MS2 run on C3 Si2 Ta1 (#156), in the TiSi2C3 lattice finished: calculated band gap E_g = 0.00 eV
LDA run on Al3 Cu2 Ti1 (#6) finished: formation energy from the elements = -0.25 eV per atom
HSE run on ordered W0.5Mo0.5Ru (#65), in the WMoPt2 lattice finished: density of states within about 0.2 eV of the Fermi energy = 0.948 states/eV per atom, Fermi-surface average of v_F = 5.021 10⁵ m/s
r²SCAN run on NbRh7 (Fm-3m) finished: electron-phonon resistivity at 300 K = 10.4 uOhm cm